Calculated properties

When undoped YNbO4 (C2/c) is measured, the optical gap is 4.3 eV (luminescence excitation spectrum). Within LAK, a neutral Y vacancy in fergusonite YNbO4 [C2/c] (24-atom cell) is found to have a calculated largest gap near EF of 2.721 eV and a calculated gap between the highest occupied and lowest unoccupied levels of 0.058 eV. N substituting for B (next to 4 Hf and 2 Ta) in HfTaB2 [P4/mmm] (1 in 16) was studied in r2SCAN, where its lattice parameter a equals 3.303 Å, its c equals 4.680 Å, its average nearest-neighbor distance at the 6-coordinate dopant site equals 2.293 Å and its lattice volume change on a per-atom basis equals -1.102 %. Within PBEsol, the (100) facet of tetragonal Ga4AlPAs4 [I-4m2, No. 119] (slab thickness = 8.0 Å) is found to have an IP of 5.10 eV. The (11-20) surface of wurtzite InSb [P63mc] (9.2 Å film) was studied in LDA, where its surface energy σ equals 0.48 J m-2. The (010) facet of monoclinic SnGeSTe [Cm, No. 8] (slab thickness = 8.4 Å) was studied in WC, where its calculated direct band gap equals 1.016 eV. Within PBE, the (001) facet of tetragonal dimanganese arsenide (slab thickness = 6.3 Å) (remark: doubtful) is found to have a magnetic moment per atom of 1.81 Bohr magnetons per atom. The (11-20) surface of Mn2STe [R3m] (4.2 Å film) was studied in PBEsol, where its magnetic moment per atom equals 2.49 Bohr magnetons per atom. A neutral silicon vacancy defect in monoclinic GeSiO4 [P21, No. 4] (vs. pure elements, 24 atoms/cell) was studied in PBEsol, where its ΔEf equals 15.37 eV. In the lab, MoO3 (Pnma) shows a formation enthalpy of -180 kcal/mol. α-molybdic oxide [Pnma, No. 62] was studied in vdW-DF-cx (remark: doubtful: it includes the strain energy of another functional's geometry), where its enthalpy of formation equals -2.01 eV/atom. Within r2SCAN, the (001) facet of tetragonal SeS (selenium monosulfide) [P4/mmm, No. 123] (slab thickness = 11.0 Å) is found to have a DOS within ~0.2 eV of EF of 0.414 states/eV per atom. Within rev-vdW-DF2, CdCoCl4 [C2/m] is found to have a highest spin magnetic moment among all atomic sites of 2.495 μ_B. Within SevenNet-l3i5 (machine-learned potential), the (110) facet of orthorhombic Li2GeO3 (lithium metagermanate) [Cmc21, No. 36] (slab thickness = 14.3 Å) is found to have a surface energy σ of 0.87 J m-2.